Formula; Space group; System; Theory; Result; experiment
Y3GaO6; R-3; temperature: 300; Boltzmann equation in r²SCAN; "κl,avg at T = 300 K (r²SCAN) 8.34 W/(m K); smallest principal value of the lattice thermal conductivity tensor at 300 K from the Boltzmann transport equation with r²SCAN 7.48 W/(m K); ratio of maximum to minimum directional lattice thermal conductivity at 300 K from the Boltzmann transport equation with the r2SCAN functional 1.17; mode-averaged phonon linewidth normalized by frequency at 300 K with the r2SCAN meta-GGA 2.1 %; off-diagonal fraction κOD/κL at 300 K (BTE, r2SCAN) 7.76 %"; -
LaScS₃; Pnma; temperature: 300; Boltzmann equation in r²SCAN; "κl,avg at T = 300 K (r²SCAN) 2.42 W/(m K); smallest principal value of the lattice thermal conductivity tensor at 300 K from the Boltzmann transport equation with r²SCAN 2.08 W/(m K); ratio of maximum to minimum directional lattice thermal conductivity at 300 K from the Boltzmann transport equation with the r2SCAN functional 1.29; r2SCAN BTE mode-averaged phonon linewidth normalized by frequency at 300 K 2.12 %; off-diagonal fraction κOD/κL at 300 K (BTE, r2SCAN) 11.71 %"; -
lithium oxide (Li₂O); Fm3̄m; temperature: 300; Boltzmann equation in r²SCAN; "κl,avg at T = 300 K (r²SCAN) 22.34 W/(m K); smallest principal value of the lattice thermal conductivity tensor at 300 K from the Boltzmann transport equation with r²SCAN 22.34 W/(m K); ratio of maximum to minimum directional lattice thermal conductivity at 300 K from the Boltzmann transport equation with the r2SCAN functional 1.00; r2SCAN BTE mode-averaged phonon linewidth normalized by frequency at 300 K 2.10 %; off-diagonal fraction κOD/κL at 300 K (BTE, r2SCAN) 3.00 %"; -
Sr₃Ge₂O₇; I4/mmm; temperature: 300; Boltzmann equation in r²SCAN; "κl,avg at T = 300 K (r²SCAN) 7.8 W/(m K); smallest principal value of the lattice thermal conductivity tensor at 300 K from the Boltzmann transport equation with r²SCAN 5.17 W/(m K); ratio of maximum to minimum directional lattice thermal conductivity at 300 K from the Boltzmann transport equation with the r2SCAN functional 1.76; r2SCAN BTE mode-averaged phonon linewidth normalized by frequency at 300 K 2.52 %; off-diagonal fraction κOD/κL at 300 K (BTE, r2SCAN) 6.97 %"; -
Hf2TiO6; Pbcn; temperature: 300; Boltzmann equation in r²SCAN; "κl,avg at T = 300 K (r²SCAN) 3.84 W/(m K); smallest principal value of the lattice thermal conductivity tensor at 300 K from the Boltzmann transport equation with r²SCAN 2.61 W/(m K); ratio of maximum to minimum directional lattice thermal conductivity at 300 K from the Boltzmann transport equation with the r2SCAN functional 1.71; r2SCAN BTE mode-averaged phonon linewidth normalized by frequency at 300 K 2.20 %; off-diagonal fraction κOD/κL at 300 K (BTE, r2SCAN) 16.00 %"; -
Na2Mg2O3; P21/c; temperature: 300; Boltzmann equation in r²SCAN; "κl,avg at T = 300 K (r²SCAN) 2.54 W/(m K); smallest principal value of the lattice thermal conductivity tensor at 300 K from the Boltzmann transport equation with r²SCAN 1.98 W/(m K); ratio of maximum to minimum directional lattice thermal conductivity at 300 K from the Boltzmann transport equation with the r2SCAN functional 1.77; r2SCAN BTE mode-averaged phonon linewidth normalized by frequency at 300 K 6.09 %; off-diagonal fraction κOD/κL at 300 K (BTE, r2SCAN) 29.42 %"; -
Mg₂GeSiN₄; Pc; temperature: 300; Boltzmann equation in r²SCAN; "κl,avg at T = 300 K (r²SCAN) 55.7 W/(m K); smallest principal value of the lattice thermal conductivity tensor at 300 K from the Boltzmann transport equation with r²SCAN 52.38 W/(m K); ratio of maximum to minimum directional lattice thermal conductivity at 300 K from the Boltzmann transport equation with the r2SCAN functional 1.12; r2SCAN BTE mode-averaged phonon linewidth normalized by frequency at 300 K 0.42 %; off-diagonal fraction κOD/κL at 300 K (BTE, r2SCAN) 0.35 %"; -
In₂AlN₃; Cm; temperature: 300; Boltzmann equation in r²SCAN; "κl,avg at T = 300 K (r²SCAN) 49.71 W/(m K); smallest principal value of the lattice thermal conductivity tensor at 300 K from the Boltzmann transport equation with r²SCAN 42.01 W/(m K); ratio of maximum to minimum directional lattice thermal conductivity at 300 K from the Boltzmann transport equation with the r2SCAN functional 1.47; mode-averaged phonon linewidth normalized by frequency at 300 K with the r2SCAN meta-GGA 0.4 %; off-diagonal fraction κOD/κL at 300 K (BTE, r2SCAN) 0.00 %"; -
calcium oxide (CaO); -; temperature: 300; Boltzmann equation in r²SCAN; "κl,avg at T = 300 K (r²SCAN) 28.29 W/(m K); smallest principal value of the lattice thermal conductivity tensor at 300 K from the Boltzmann transport equation with r²SCAN 28.29 W/(m K); ratio of maximum to minimum directional lattice thermal conductivity at 300 K from the Boltzmann transport equation with the r2SCAN functional 1.00; r2SCAN BTE mode-averaged phonon linewidth normalized by frequency at 300 K 1.50 %; off-diagonal fraction κOD/κL at 300 K (BTE, r2SCAN) 0.53 %"; thermal conductivity 14 W/(m K) (ceramic, pore-free)
Sr₅Ag₂O₈; Immm; temperature: 300; Boltzmann equation in r²SCAN; "κl,avg at T = 300 K (r²SCAN) 3.31 W/(m K); smallest principal value of the lattice thermal conductivity tensor at 300 K from the Boltzmann transport equation with r²SCAN 1.82 W/(m K); ratio of maximum to minimum directional lattice thermal conductivity at 300 K from the Boltzmann transport equation with the r2SCAN functional 2.93; r2SCAN BTE mode-averaged phonon linewidth normalized by frequency at 300 K 3.57 %; off-diagonal fraction κOD/κL at 300 K (BTE, r2SCAN) 10.97 %"; -
ordered Mg₀.₅Zn₀.₅S; Pna2₁; temperature: 300; Boltzmann equation in r²SCAN; "κl,avg at T = 300 K (r²SCAN) 12.6 W/(m K); smallest principal value of the lattice thermal conductivity tensor at 300 K from the Boltzmann transport equation with r²SCAN 11.73 W/(m K); ratio of maximum to minimum directional lattice thermal conductivity at 300 K from the Boltzmann transport equation with the r2SCAN functional 1.17; r2SCAN BTE mode-averaged phonon linewidth normalized by frequency at 300 K 1.05 %; off-diagonal fraction κOD/κL at 300 K (BTE, r2SCAN) 1.35 %"; -
CdZnGe₂P₄; P2₁2₁2; temperature: 300; Boltzmann equation in r²SCAN; "κl,avg at T = 300 K (r²SCAN) 15.0 W/(m K); smallest principal value of the lattice thermal conductivity tensor at 300 K from the Boltzmann transport equation with r²SCAN 14.66 W/(m K); ratio of maximum to minimum directional lattice thermal conductivity at 300 K from the Boltzmann transport equation with the r2SCAN functional 1.06; r2SCAN BTE mode-averaged phonon linewidth normalized by frequency at 300 K 0.68 %"; -
ordered MgTe₀.₇₅Se₀.₂₅; Pmn2₁; temperature: 300; Boltzmann equation in r²SCAN; "κl,avg at T = 300 K (r²SCAN) 8.71 W/(m K); smallest principal value of the lattice thermal conductivity tensor at 300 K from the Boltzmann transport equation with r²SCAN 7.97 W/(m K); ratio of maximum to minimum directional lattice thermal conductivity at 300 K from the Boltzmann transport equation with the r2SCAN functional 1.24; r2SCAN BTE mode-averaged phonon linewidth normalized by frequency at 300 K 0.76 %; off-diagonal fraction κOD/κL at 300 K (BTE, r2SCAN) 1.04 %"; -
Cd₃BeS₄; Pmn2₁; temperature: 300; Boltzmann equation in r²SCAN; "κl,avg at T = 300 K (r²SCAN) 5.6 W/(m K); smallest principal value of the lattice thermal conductivity tensor at 300 K from the Boltzmann transport equation with r²SCAN 5.30 W/(m K); ratio of maximum to minimum directional lattice thermal conductivity at 300 K from the Boltzmann transport equation with the r2SCAN functional 1.10; r2SCAN BTE mode-averaged phonon linewidth normalized by frequency at 300 K 1.23 %; off-diagonal fraction κOD/κL at 300 K (BTE, r2SCAN) 1.86 %"; -
HgP; Pa3̄; temperature: 300; Boltzmann equation in r²SCAN; "κl,avg at T = 300 K (r²SCAN) 1.48 W/(m K); smallest principal value of the lattice thermal conductivity tensor at 300 K from the Boltzmann transport equation with r²SCAN 1.48 W/(m K); ratio of maximum to minimum directional lattice thermal conductivity at 300 K from the Boltzmann transport equation with the r2SCAN functional 1.00; r2SCAN BTE mode-averaged phonon linewidth normalized by frequency at 300 K 3.27 %; off-diagonal fraction κOD/κL at 300 K (BTE, r2SCAN) 6.21 %"; -
ZnIn₂SnP₄; I4̄; temperature: 300; Boltzmann equation in r²SCAN; "κl,avg at T = 300 K (r²SCAN) 40.9 W/(m K); smallest principal value of the lattice thermal conductivity tensor at 300 K from the Boltzmann transport equation with r²SCAN 38.75 W/(m K); ratio of maximum to minimum directional lattice thermal conductivity at 300 K from the Boltzmann transport equation with the r2SCAN functional 1.08; r2SCAN BTE mode-averaged phonon linewidth normalized by frequency at 300 K 0.33 %; off-diagonal fraction κOD/κL at 300 K (BTE, r2SCAN) 0.12 %"; -